First-principles data

Within LDA on r2SCAN+rVV10 geometries, a free-standing (201) film of 3 cation layers cut from antipolar orthorhombic (Pbca) HfO2 (indexed on a 10.0 × 5.2 × 5.0 Å cell, bare) (remark: not checked against measurements; the film left that phase as it relaxed, and what it became depends on the search) is found to have an excess energy per surface area (mean of both faces, relative to the crystal) of 1.686 J/m², an energy relative to the bulk monoclinic (P21/c) phase of 1326.3 meV per cation and a magnitude of the difference between its faces' vacuum levels of 0.00 eV.

Within PBEsol on r2SCAN+rVV10 geometries, an unsupported (110) nanosheet comprising 2 cationic layers of orthorhombic Pbcn-Hf0.5Zr0.5O2 (clean slab, Hf and Zr on alternating planes, indexed to a 5.0 × 5.7 × 5.2 Å bulk cell) (remark: not checked against measurements; the film left that phase as it relaxed, and what it became depends on the search) is found to have an excess energy per surface area (mean of both faces, relative to the crystal) of 1.267 J/m², an energy relative to the bulk monoclinic (P21/c) phase of 923.4 meV per cation and a magnitude of the difference between its faces' vacuum levels of 0.00 eV.

Within HSE06 on r2SCAN+rVV10 geometries, a free-standing (001) film of 6 cation layers cut from polar orthorhombic (Pca21) ZrO2 (polar axis c, with 1 H2O taken up on each face per 27 Å² cell, faces named by its polarization as cut) (remark: not checked against measurements; the film left that phase as it relaxed, and what it became depends on the search) is found to have an excess energy per surface area (mean of both faces, relative to the crystal and free H2O at 0 K) of 0.428 J/m² and an energy relative to the bulk monoclinic (P21/c) phase and free H2O at 0 K of 181.5 meV per cation.